Simulation summary

Calculations on Sc2In4O9 (No. 165) (carriers: electrons) with HSE06 with spin-orbit coupling where it matters, at 300 K yield an electron density-of-states effective mass (HSE06) of 0.33 m_e.
Calculations on TlZnGaO4 (No. 160) with HSE06 with spin-orbit coupling where it matters, at 300 K yield an electron density-of-states effective mass (HSE06) of 0.22 m_e.
Calculations on wolframite-type ScTaO4 (No. 13) (carriers: electrons) with HSE06 with spin-orbit coupling where it matters, at 300 K yield an electron density-of-states effective mass (HSE06) of 5.23 m_e.
Calculations on BiInO4 (Cmmm) with HSE06 with spin-orbit coupling where it matters, at 300 K yield an electron density-of-states effective mass (HSE06) of 0.15 m_e.
Calculations on Tl2BeGeTe4 (I-42m) with HSE06 with spin-orbit coupling where it matters, at 300 K yield an electron density-of-states effective mass (HSE06) of 1.01 m_e.
Calculations on defect chalcopyrite ZnIn2Se4 with HSE06 with spin-orbit coupling where it matters, at 300 K yield an electron density-of-states effective mass (HSE06) of 0.15 m_e.
With HSE06 with spin-orbit coupling where it matters, at 300 K, we obtain for tetragonal AgInS2 an electron density-of-states effective mass (HSE06) of 0.17 m_e.
With HSE06 with spin-orbit coupling where it matters, at 300 K, we obtain for Li2SbF5 (No. 8) an electron density-of-states effective mass (HSE06) of 3.03 m_e.
Calculations on MoOF3 (No. 14) (carriers: electrons) with HSE06 with spin-orbit coupling where it matters, at 300 K (remark: without spin-orbit coupling) yield an electron density-of-states effective mass (HSE06) of 10.88 m_e.
Calculations on CdIn4I6 (No. 128) with HSE06 with spin-orbit coupling where it matters, at 300 K yield an electron density-of-states effective mass (HSE06) of 0.31 m_e.
With HSE06 with spin-orbit coupling where it matters, at 300 K, we obtain for MgIn2SnAs4 (I-42m) an electron density-of-states effective mass (HSE06) of 0.06 m_e.
With HSE06 with spin-orbit coupling where it matters, at 300 K, we obtain for SrGe2 (Pnma) an electron density-of-states effective mass (HSE06) of 1.19 m_e.